First-principles data

## cubic boron arsenide, $\mathrm{Ti_{B}}$, in its lowest form at each charge
HSE06 results
remark: not checked against measurements
ε(0/-1) − E$_{VBM}$ at ΔV/V = -1.5% (hydrostatic): 1.347 eV
ε(0/-1) − E$_{VBM}$ at ΔV/V = +1.5% (hydrostatic): 1.351 eV
charge transition level ε(0/-1) relative to the VBM at -2% biaxial strain in the (001) plane, most favorable defect orientation: 1.325 eV
charge transition level ε(0/-1) relative to the VBM at +2% biaxial strain in the (001) plane, most favorable defect orientation: 1.214 eV
(0/-1) charge transition level above the VBM at -1% strain under uniaxial stress along [110], most favorable defect orientation: 1.303 eV
(0/-1) charge transition level above the VBM at +1% strain under uniaxial stress along [110], most favorable defect orientation: 1.315 eV

## ordered Hf$_{0.5}$Zr$_{0.5}$O$_2$ (Pc), $\mathrm{W_{Hf}}$, polar orthorhombic phase, Hf and Zr in alternate (001) planes, charge +1, spin 1/2, about C1 symmetry, nucleus: Zr with 7 O at 2.03 to 2.28 Å, 3.49 Å from the atom with the most spin
r2SCAN on HSE06 geometries results
remark: hardly checked against measurements for such a metal; the isotropic part lacks core polarization; in a test radical the isotropic part was over 25% off the all-electron value
axial hyperfine parameter b of ⁹¹Zr (defined by A∥ = a + 2b): -0.31 MHz

## near-interface O interstitial in the o-Hf$_{0.5}$Zr$_{0.5}$O$_2$(100)/a-SiO$_2$ stack, 1.0 Å into the amorphous SiO2 from interface 2, bonded to 1 O at charge +2, bonded to 1 Hf + 1 Si at charge -2, Fermi level at the VBM of orthorhombic Hf0.5Zr0.5O2, against O2 molecules
r2SCAN results
remark: one site in one model; includes a wider rearrangement of the stack; the defect moves or rebonds away from this site; its depth differs with its charge; not checked against measurements
formation energy (q = +2): -2.74 eV
formation energy (q = -1): 2.55 eV
formation energy (q = -2): 3.38 eV

## Al$_3$Ni$_2$ (P$\bar{3}$m1), vacancy-assisted yttrium migration, on Ni's site, paired with a vacancy of Ni
RPBE on r2SCAN geometries results
remark: not checked against measurements; the host rearranges differently round the pair and the lone vacancy; in the lowest pair an atom of Al has filled the Ni vacancy and left its own site empty
solute–vacancy binding energy (positive = attractive): 1.46 eV

## amorphous InGaZnO_x (In/Ga/Zn molar ratio 2/3/1), O atom (neighbours Ga at 1.94 Å (which has 5 O), Ga at 1.95 Å (5 O), Ga at 2.15 Å (5 O), In at 2.18 Å (5 O); 2.49 Å from the defect) at an O vacancy (charge 0; the missing O was bonded to 1 In and 2 Ga; nearest metals Ga at 1.5 Å, Ga at 1.5 Å, In at 2.3 Å, Ga at 2.7 Å and Ga at 3.5 Å), 1 eV broadening, energy scale calibrated to ZnO's measured peak
r2SCAN with a full core hole results
remark: such values missed their lab check; a learned potential made the glass
rising-edge energy at 0.25 Mb in the O K-edge absorption spectrum: 532.25 eV
centroid energy of the O K-edge absorption spectrum between 528 and 548 eV: 538.87 eV
1st peak energy in O K-XANES (of 2 peaks): 535.0 eV
O K-edge NEXAFS peak energy (2nd peak out of 2): 540.8 eV

## the product complex of the gas-phase ligand exchange Mo(CH2CHCH2)4 + Si2H6 → MoH(CH2CHCH2)3 + CH2CHCH2SiH2SiH3, singlet
ωB97X-D3(BJ) results
ΔS(298 K, 1 bar) relative to separated reactants: -135.6 J/(mol K)
Mo–Si distance for the extra bond between the two reactants: 2.67 angstrom
Mayer bond index of the additional Mo–Si bond joining the two reactants: 0.44
Mo–H distance for the extra bond between the two reactants: 1.75 angstrom
Mayer bond index of the additional Mo–H bond joining the two reactants: 0.45
net charge of the first reactant fragment from Hirshfeld population analysis: 0.09 e

## neutral aqueous hydrolysis of Si(OH)$_2$F–OSiH$_3$ (a cluster mimicking SiO$_2$) at the Si–O bond, 6 further explicit waters, in pure water, associative path
ωB97M-V/C-PCM//B3LYP-D4 results
remark: this method missed its lab check; in ωB97M-V/SMD it lies below a neighboring minimum, so is no barrier from that side
free energy of the hydrogen-transfer transition state TS2 with respect to the isolated reactants at 25 °C: 44.7 kJ/mol
ΔG(TS3, H transfer) vs. separated reactants at 25 °C: 49.1 kJ/mol
ΔG‡ of TS4 (Si–O bond scission) measured from the separated reactants at 25 °C: 48.0 kJ/mol

## reaction Pt(CH3)3(Cp)* → Pt(cyclo[CCHCHCHCH])(CH3)3* + H* on Si-terminated PtSi(011) (axes b < a < c) precovered with 3.8 N(CH3)2 per nm², 1.58 nm² cell
optB88-vdW//rev-vdW-DF2 results
remark: the same calculation in rev-vdW-DF2 missed its lab check on clean surfaces' barriers
activation energy from the adsorbed reactant: 1.04 eV
energy of the activated complex relative to the reactant in the gas phase: 0.33 eV

## CoH(PF$_3$)$_4$ on N(CH$_3$)$_2$-covered, Si-terminated CoSi$_2$(111) (N(CH$_3$)$_2$ coverage 2.7 nm⁻²), 1.49 nm² cell
r2SCAN+rVV10//rev-vdW-DF2 results
remark: the same calculation in rev-vdW-DF2 missed its lab check on clean surfaces
adsorption energy E$_{ads}$ (negative = bound): -0.93 eV
E$_{ads}$ − E$_{ads}$(clean surface), positive if weaker: -0.32 eV

## near-interface O interstitial in the m-HfO$_2$(001)/a-SiO$_2$ stack, 5.1 Å into the monoclinic HfO2 from interface 2, bonded to 3 Hf + 1 O at charge +2, bonded to 3 Hf at charge -2
HSE06 results
remark: one site in one model; the defect moves or rebonds away from this site; this method missed its lab check
U_eff = E(q+1) + E(q−1) − 2E(q) at q = 0: 1.30 eV
U_eff = E(q+1) + E(q−1) − 2E(q) at q = -1: -0.53 eV

## MIM structure with a monoclinic HfO$_2$(010) dielectric, TiN(001) electrodes and 3.7 × 10¹⁴ cm⁻² of excess O, Ti atom (bonded to 6 N at 1.84 to 2.40 Å; bonded to the added N; 0.3 Å outside the electrode's outer plane) at N on O's site (2.1 Å into the monoclinic HfO2(010) from the electrode's outer plane) in a stack
PBEsol ΔSCF on r2SCAN geometries results
remark: atoms' shifts narrowly missed their lab check; one small model of the interface
Ti 2p CLS vs. the same atom with the defect absent: 0.06 eV
initial-state component of the Ti 2p CLS vs. the same atom in the defect-free cell: -0.37 eV
final-state (screening) contribution to the Ti 2p binding energy shift relative to the same atom in the defect-free structure: 0.43 eV

## hydroxyl-terminated hexagonal La$_2$O$_3$(0001) with a surface OH density of 10.0 nm⁻², O atom (bonded to H and C, and to La of the surface; donating an H bond to O) of intact adsorbed MeOH, coverage 0.83 per nm²
r2SCAN+rVV10 results
remark: one of several forms of this termination; the surface is metastable, as it has a lower form; a bond of the surface opens
internuclear distance of the oxygen-hydrogen bond: 1.02 angstrom
internuclear distance of the oxygen-carbon bond: 1.42 angstrom
distance from adsorbate O to the bonded surface La atom: 2.66 angstrom
H···O distance of the donated hydrogen bond: 1.52 angstrom
z coordinate relative to the highest non-hydrogen atom of the slab without adsorbate: 0.7 angstrom

## exchange reaction SnH$_3$Cl(g) + AlH$_3$(g) → SnH$_4$(g) + AlH$_2$Cl(g)
PW6B95-D3(BJ)//ωB97X-D3(BJ) results
remark: not checked against measurements
enthalpy change of the reaction at 298 K: -78.3 kJ/mol

## Al(CH$_3$)Cl on Al/Cu-terminated η2-CuAl(001) (axis setting b < c < a)
rev-vdW-DF2 results
q$_{Bader}$(ads): -0.06 e
adsorption-induced work function shift Δφ for a surface area of 1.23 nm² per adsorbate: 0.22 eV
highest unscaled harmonic adsorbate frequency ω$_{max}$: 3015 cm^-1

## ZrO$_2$:(Zn,Mo) in the polar Pca2₁ phase, on 3.12% and 3.12% of cation sites respectively, stress-free, one quasi-random Zr30ZnMoO64 cell, uniform polarization reversal with the polar and spacer layers swapping roles
r2SCAN+rVV10 results
remark: this method missed its lab check; another path to the same state is lower; real films switch at far lower fields
ideal coercive field from the steepest point of the switching energy profile, forward: 12.2 MV/cm
backward-switching intrinsic E$_c$, from the steepest gradient of the energy–polarization path: 12.2 MV/cm

## fluorinated monoclinic HfO2(001), with 7.6 bridging F per nm², C atom (bonded to 2 H, C and Zn) of intact adsorbed ZnEt2, coverage 0.95 per nm²
r2SCAN+rVV10 results
remark: one of several forms of this termination; the surface is metastable, as it has a lower form
smallest bonded C–H distance: 1.09 angstrom
maximum bond distance r$_{max}$(C–H): 1.10 angstrom
r(C-C): 1.53 angstrom
internuclear distance of the carbon-zinc bond: 1.94 angstrom
z coordinate relative to the highest non-hydrogen atom of the slab without adsorbate: 2.7 angstrom

## m-phase ZrO$_2$ (P21/c) containing strontium at 6.25% and niobium at 12.5% of all cations, stress-free, one quasi-random Zr26Nb4Sr2O64 cell
LDA results
remark: not checked against measurements
pseudocubic lattice parameter, shortest axis: 5.098 angstrom
intermediate pseudo-cubic cell parameter: 5.193 angstrom
pseudocubic long-axis length: 5.228 angstrom

## bare germanium (001) wafer surface, 2×1 reconstructed, neutral Se atom on Ge's site, 1.28 nm² cell
rev-vdW-DF2//r2SCAN+rVV10 results
remark: r2SCAN+rVV10 missed its lab check; may include the trapping of the dopant's carrier
segregation energy from the ninth to the top atomic layer, negative if favourable: -2.50 eV
segregation energy from the ninth to the second atomic layer, negative if favourable: -1.05 eV
energy of the atom in the third layer between the dimer rows relative to the ninth layer: -0.40 eV
E(layer 3, under a dimer row) − E(layer 9): -0.92 eV
layer-9-to-layer-4 segregation energy, inter-row position, negative values favour segregation: -0.36 eV
layer-9-to-layer-6 segregation energy, negative values favour segregation: -0.17 eV

## amorphous In-Ga-O with In:Ga = 1:1, In atom (bonded to 5 O and 1 H; to 5 O without the defect; 2.04 Å from the defect) at interstitial H (charge -1; as H on metal; nearest metals Ga at 1.6 Å, In at 2.0 Å, Ga at 2.7 Å, In at 2.7 Å and Ga at 3.3 Å)
HSE06 on r2SCAN geometries results
remark: such values missed their lab check, which had only other elements; a learned potential made the glass; usually not the lowest form at this charge
¹¹⁵In nuclear quadrupole coupling constant (C_Q): 194 MHz

## bcc Mo(110) / 4 atomic planes of CsCl-type NiAl(110) / bcc Mo(110) junction, listed from the bottom up, matched at 6:4:6 surface cells, strained by up to 3.1%, each crystal's close-packed rows turned from the last one's by 16° then 16°
RPBE results
remark: the same calculation in r2SCAN missed its lab check; an idealized interface
work of adhesion between the NiAl and the upper Mo: 3.10 J m⁻²

## titanium disilicide (Cmcm), migration of the osmium interstitial, axes a < c < b
optB86b-vdW on r2SCAN geometries results
remark: not checked against measurements
E$_m$ along [100]: 3.24 eV
upper bound on the migration barrier within the (010) plane: 3.39 eV
upper-bound activation energy for migration in three dimensions: 4.50 eV
dissolution energy of Os at the rate-limiting saddle point (reference: bulk osmium): 4.93 eV

## platinum dialuminide (Fm$\bar{3}$m), vacancy-assisted rhenium migration, on Al's site, paired with a vacancy of Al
optB86b-vdW on r2SCAN geometries results
remark: not checked against measurements; a structure wasn't relaxed in its final electronic state; activation energies built on it missed their lab check
migration barrier in all three dimensions: 2.07 eV
highest transition-state energy among the impurity hops, referenced to the ground-state impurity–vacancy complex: 2.07 eV

## hydroxylated α-Al2O3(1-102), with 4.1 terminal OH and 4.1 bridging OH per nm², surface Al atom (bonded to 5 O, and to O of the adsorbate; 1.6 Å below the adsorbate-free surface's top heavy atom) beside intact adsorbed EtOH, coverage 0.82 per nm²
r2SCAN+rVV10 results
smallest bonded Al–O distance: 1.78 angstrom
maximum bond distance r$_{max}$(Al–O): 1.99 angstrom
Al–O bond length to the adsorbate: 1.93 angstrom

## the aqueous cleavage of the In-P bond of In(OH)2(H2O)-PH2 (a cluster model of InP) by water, 6 further explicit waters, in pure water, hydrolysis
ωB97M-V/C-PCM//B3LYP-D4 results
remark: this method missed its lab check; in ωB97M-V/SMD it lies below a neighboring minimum, so is no barrier from that side; includes the metal's uptake of water; the metal may hold too few waters
Gibbs energy at 25 °C of the second transition state, where the indium–phosphorus bond breaks, referenced to infinitely separated reactants: 2.1 kJ/mol